Compound; Case; Theory; Remark; Result
one Cl2 molecule on free-standing monolayer h-BN with a ten-atom hole (two fused rings) whose 8 rim atoms each carry one H; the relaxed defect's two sides differ, and one is called the upper, at the transition state for passing through; r2SCAN+rVV10; the molecule can also react with the sheet; "harmonic wavenumber of the guest with the sheet held still (highest mode) 559 cm-1; harmonic wavenumber of the guest with the sheet held still (2nd highest mode) 156 cm-1"
a-InGaZnO4 cooled at a rate of 270 × 10¹² K/s; "interstitial H (charge 0; as H on metal; nearest metals Zn at 1.7 Å, In at 2.1 Å, Ga at 2.7 Å, Zn at 2.8 Å and Ga at 3.0 Å)"; r2SCAN meta-GGA; "not checked against measurements; a learned potential made the glass; the structure isn't a minimum in HSE06; this form is never the stable one in HSE06"; "standard deviation of the whole ESR pattern from In, Ga and H hyperfine splittings 27.6 mT; standard deviation of the whole ESR pattern from In, Ga and H hyperfine splittings (without the nucleus that adds most) 13.6 mT; participation ratio of the spin (as a share of a cell of about 170 atoms) 0.050"
pair of neutral Sb and Pb atoms in vacuum; lowest electronic state found, spin-unrestricted; scalar-relativistic r2SCAN; -; "expectation value of S² (0.9 Å apart) 1.29; expectation value of S² (1 Å apart) 0.76; expectation value of S² (1.1 Å apart) 0.75; expectation value of S² (1.2 Å apart) 0.75; expectation value of S² (1.3 Å apart) 0.75; expectation value of S² (1.4 Å apart) 0.75"
wurtzite Al0.67Sc0.33N alloyed with Y at 16.7% of the cation sites; (0001) film at +2% biaxial strain, one quasi-random Al24Sc16Y8N48 cell, single domain; r2SCAN meta-GGA; not checked against measurements; "elastic constant C11 243 GPa; elastic constant C12 136 GPa; elastic constant C13 121 GPa; elastic constant C33 148 GPa; elastic constant C44 108 GPa"